## amorphous ternary oxide containing indium and zinc in a mole ratio of 1 to 5, H atom (neighbours Zn at 1.77 Å (which has 3 O), Zn at 1.79 Å (3 O), Zn at 1.89 Å (3 O); nearest O at 2.66 and 2.83 Å) at an O vacancy holding one H (charge +1; as H on metal; the missing O was bonded to 4 Zn; nearest metals Zn at 1.9 Å, Zn at 1.9 Å, Zn at 2.1 Å, Zn at 2.6 Å and Zn at 3.2 Å)
HSE06 on r2SCAN geometries results
remark: such values missed their lab check, which had only other elements; a learned potential made the glass; the sign means little, as η is near 1
C_Q (e²qQ/h) of ²H: -0.035 MHz
EFG tensor asymmetry: 0.95

## fluorinated monoclinic HfO2(001), with 7.6 bridging F per nm², recoil ejection of Hf from the surface, kick 25° from the outward normal at a random open azimuth to the Hf atom, which has 4 Hf-O and 2 Hf-F bonds to the surface and lies 1.13 Å below the highest atom, 1.06 nm² cell at 0 K, one trajectory after a recoil of 30.67 eV
r2SCAN molecular dynamics results
remark: may be off, as the trajectory didn't conserve energy well
potential energy change at 93.23 fs: 11.89 eV
potential energy change at 114.64 fs: 14.15 eV
potential energy change at 135.53 fs: 15.15 eV
potential energy change at 160.53 fs: 14.26 eV
potential energy change at 192.58 fs: 15.50 eV
potential energy change at 231.05 fs: 15.67 eV